{"formula": "LiScMgPt", "sg": "F4̄3m", "xc": "r2SCAN", "electrons per atom (filled shells, Sc 3d)": 1.9, "band centre from the Fermi level (filled shells, Sc 3d) [eV]": -1.98, "electrons per atom (filled shells, Pt 5d)": 9.2, "band centre from the Fermi level (filled shells, Pt 5d) [eV]": -3.60}